First-principles data

Within r2SCAN, monoclinic Cu2Ba4Sb3P (space group Cm) is found to have a density of 5.370 g/cm³, a mean distance to the nearest neighbour of 2.838 Å, a lattice constant a of 15.55 Å, a lattice constant b of 6.664 Å, a lattice constant c of 7.109 Å and a β of the conventional cell of 115.8 °. Within r2SCAN, tetragonal InNi2Mg (space group P4/mmm) is found to have a density of 7.410 g/cm³, a mean distance to the nearest neighbour of 2.655 Å, a lattice constant a of 4.252 Å, a lattice constant c of 3.180 Å and a shortest distance from Ni to another atom of 2.655 Å. tetragonal Ca2MgNBi (space group P4/mmm) was studied in r2SCAN, where its density equals 5.122 g/cm³, its mean distance to the nearest neighbour equals 2.517 Å, its lattice constant a equals 4.935 Å, its lattice constant c equals 4.360 Å and its mean distance from the Bi site to its 12 nearest neighbours equals 3.358 Å. monoclinic AlGaBSbP2 (space group C2) was studied in r2SCAN, where its density equals 4.105 g/cm³, its mean distance to the nearest neighbour equals 2.258 Å, its lattice constant a equals 5.330 Å, its lattice constant b equals 16.57 Å, its lattice constant c equals 5.336 Å and its β of the conventional cell equals 90.50 °. Within r2SCAN, tetragonal PbMgSeS (space group I4_1md) is found to have a density of 5.913 g/cm³, a mean distance to the nearest neighbour of 2.658 Å, a lattice constant a of 5.854 Å, a lattice constant c of 11.23 Å and a mean distance from the Pb site to its 6 nearest neighbours of 2.966 Å. Within PBEsol, tetragonal Ga2TeSe (space group P4mm) is found to have a density of 6.291 g/cm³, a mean distance to the nearest neighbour of 2.655 Å, a lattice constant a of 3.932 Å, a lattice constant c of 5.908 Å and a mean distance from the Ga site to its 6 nearest neighbours of 2.852 Å. Within r2SCAN, Sr4ZnO5 (space group I4/mmm) is found to have a density of 5.168 g/cm³, a mean distance to the nearest neighbour of 2.318 Å, a lattice constant a of 3.599 Å, a lattice constant c of 24.60 Å and a mean distance from the Zn site to its 6 nearest neighbours of 2.395 Å. Within HSE06, cubic AlLaF6 (space group Fm-3m) is found to have a density of 3.281 g/cm³, a mean distance to the nearest neighbour of 1.875 Å, a lattice constant a of 8.275 Å and a mean distance from the Al site to its 6 nearest neighbours of 1.811 Å. Within r2SCAN, HgMgSe2 (space group Pmc21) is found to have a density of 5.704 g/cm³, a mean distance to the nearest neighbour of 2.601 Å, a lattice constant a of 4.309 Å, a lattice constant b of 7.380 Å, a lattice constant c of 7.010 Å and a mean distance from the Mg site to its 4 nearest neighbours of 2.576 Å. Within HSE06, Zn2Cd2SSe2Te (space group Cm) is found to have a density of 5.306 g/cm³, a mean distance to the nearest neighbour of 2.498 Å, a lattice constant a of 13.89 Å, a lattice constant b of 4.186 Å, a lattice constant c of 7.366 Å and a β of the conventional cell of 100.3 °. Within r2SCAN, orthorhombic CaSe3 (space group Aea2) is found to have a density of 4.370 g/cm³, a mean distance to the nearest neighbour of 2.534 Å, a lattice constant a of 7.034 Å, a lattice constant b of 8.198 Å, a lattice constant c of 7.301 Å and a mean distance from the Se site to its first shell of neighbours of 2.362 Å. Within PBEsol, triclinic InZn3AgSe5 (space group P1) is found to have a density of 5.584 g/cm³, a mean distance to the nearest neighbour of 2.463 Å, a lattice constant a of 6.706 Å, a lattice constant b of 7.064 Å, a lattice constant c of 10.80 Å and a mean distance from the Se site to its 4 nearest neighbours of 2.508 Å. tetragonal Ge5C3 (space group P-4m2) was studied in r2SCAN, where its density equals 5.530 g/cm³, its mean distance to the nearest neighbour equals 2.090 Å, its lattice constant a equals 3.440 Å, its lattice constant c equals 10.13 Å and its mean distance from the C site to its 4 nearest neighbours equals 1.931 Å. Within r2SCAN, tetragonal Ga2Ag2Sc (space group I4/mmm) is found to have a density of 7.203 g/cm³, a mean distance to the nearest neighbour of 2.605 Å, a lattice constant a of 4.009 Å, a lattice constant c of 11.48 Å and a mean distance from the Sc site to its 16 nearest neighbours of 3.285 Å. Within r2SCAN, tetragonal Ru2ZrHfSb2 (space group P-4m2) is found to have a density of 9.503 g/cm³, a mean distance to the nearest neighbour of 2.725 Å, a mean distance from Hf to its 4 nearest neighbours of 2.720 Å and a mean distance from Zr to its 4 nearest neighbours of 2.736 Å. Zn5InTe (space group P4/mmm) was studied in r2SCAN, where its density equals 6.939 g/cm³, its mean distance to the nearest neighbour equals 2.870 Å, its lattice constant a equals 4.072 Å, its lattice constant c equals 8.218 Å and its mean distance from the Zn site to its first shell of neighbours equals 2.877 Å. Within r2SCAN, rhombohedral In3B2P2Sb3 (space group R3m) is found to have a density of 5.322 g/cm³, a mean distance to the nearest neighbour of 2.418 Å, a lattice constant a of 4.069 Å, a lattice constant c of 51.78 Å and a mean distance from the B site to its 4 nearest neighbours of 2.387 Å. hexagonal RuW4NbC6 (space group P-6m2) was studied in r2SCAN, where its density equals 13.21 g/cm³, its mean distance to the nearest neighbour equals 2.185 Å, its lattice constant a equals 2.931 Å, its lattice constant c equals 16.92 Å and its mean distance from the Ru site to its 6 nearest neighbours equals 2.179 Å. Within r²SCAN+D3(BJ), YLu2F3Br6 (space group C2/m) is found to have a density of 4.870 g/cm³, a mean distance to the nearest neighbour of 2.436 Å, a lattice constant a of 5.857 Å, a lattice constant b of 12.94 Å, a lattice constant c of 9.101 Å and a β of the conventional cell of 105.5 °. monoclinic MoBr3 (space group C2/m) was studied in r²SCAN+rVV10, where its density equals 5.001 g/cm³, its mean distance to the nearest neighbour equals 2.601 Å, its lattice constant a equals 6.404 Å, its lattice constant b equals 11.08 Å, its lattice constant c equals 6.625 Å and its β of the conventional cell equals 108.5 °. Experiment gives MoBr3 (hexagonal, P63/mcm) a density of 4.89 g/cm³ (298 K). rhombohedral PtRh3La2 (space group R-3m) was studied in r2SCAN, where its density equals 11.41 g/cm³, its mean distance to the nearest neighbour equals 2.866 Å, its lattice constant a equals 5.460 Å, its lattice constant c equals 13.22 Å and its mean distance from the Pt site to its 6 nearest neighbours equals 2.709 Å. Within r2SCAN, tetragonal Ac4Se3SBr4 (space group I-42m) is found to have a density of 6.107 g/cm³, a mean distance to the nearest neighbour of 3.137 Å, a lattice constant a of 7.395 Å, a lattice constant c of 14.88 Å, a mean distance from S to its 4 nearest neighbours of 3.002 Å and a mean distance from Se to its 4 nearest neighbours of 3.067 Å. Ba4Sr2ZrO8 (space group I4/mmm) was studied in r2SCAN, where its density equals 5.273 g/cm³, its mean distance to the nearest neighbour equals 2.415 Å, its lattice constant a equals 7.502 Å, its lattice constant c equals 10.56 Å, its mean distance from Sr to its 6 nearest neighbours equals 2.677 Å and its mean distance from Ba to its 6 nearest neighbours equals 2.680 Å. Within r2SCAN, hexagonal Al3CoPt2Ti3 (space group P-62m) is found to have a density of 8.266 g/cm³, a mean distance to the nearest neighbour of 2.547 Å, a lattice constant a of 6.967 Å, a lattice constant c of 3.219 Å and a mean distance from the Pt site to its 11 nearest neighbours of 2.775 Å. hexagonal RuYSi (space group P-6m2) was studied in r2SCAN, where its density equals 6.156 g/cm³, its mean distance to the nearest neighbour equals 2.602 Å, its lattice constant a equals 4.057 Å, its lattice constant c equals 4.126 Å and its mean distance from the Si site to its 3 nearest neighbours equals 2.342 Å. trigonal Zn5BeS3Te3 (space group P3m1) was studied in r2SCAN, where its density equals 4.904 g/cm³, its mean distance to the nearest neighbour equals 2.361 Å, its lattice constant a equals 4.012 Å, its lattice constant c equals 19.80 Å and its mean distance from the Be site to its 4 nearest neighbours equals 2.380 Å. Within r2SCAN, CdMg2O3 (space group P3m1) is found to have a density of 4.370 g/cm³, a mean distance to the nearest neighbour of 1.998 Å, a lattice constant a of 3.315 Å, a lattice constant c of 8.344 Å and a mean distance from the Mg site to its 4 nearest neighbours of 1.998 Å. Within r2SCAN, tetragonal AlCaSi (space group I4_1md) is found to have a density of 2.393 g/cm³, a mean distance to the nearest neighbour of 2.696 Å, a lattice constant a of 4.247 Å, a lattice constant c of 14.64 Å and a mean distance from the Ca site to its 12 nearest neighbours of 3.239 Å. Within r2SCAN, rutile-type ZrO2 (space group P42/mnm) is found to have a density of 5.302 g/cm³, a mean distance to the nearest neighbour of 2.105 Å, a lattice constant a of 4.868 Å, a lattice constant c of 3.257 Å and a mean distance from the Zr site to its 6 nearest neighbours of 2.106 Å. When ZrO2 (monoclinic, P21/c) is measured, the density is 5.82 g/cm³. monoclinic Ag2Au3Cd3 (space group C2/m) was studied in r2SCAN, where its density equals 12.92 g/cm³, its lattice constant a equals 7.744 Å, its lattice constant b equals 8.736 Å, its lattice constant c equals 5.808 Å, its β of the conventional cell equals 131.5 ° and its mean distance from Au to its 12 nearest neighbours equals 2.970 Å. Within r2SCAN, Sr3HgF8 (space group Pm-3m) is found to have a density of 5.406 g/cm³, a mean distance to the nearest neighbour of 2.463 Å, a lattice constant a of 5.739 Å, a mean distance from Sr to its 8 nearest neighbours of 2.496 Å and a mean distance from Hg to its 8 nearest neighbours of 2.452 Å. Within r2SCAN, Pb4Cd2Se5S (space group C2/m) is found to have a density of 7.614 g/cm³, a mean distance to the nearest neighbour of 2.873 Å, a lattice constant a of 7.394 Å, a lattice constant b of 12.67 Å, a lattice constant c of 7.392 Å and a β of the conventional cell of 111.1 °.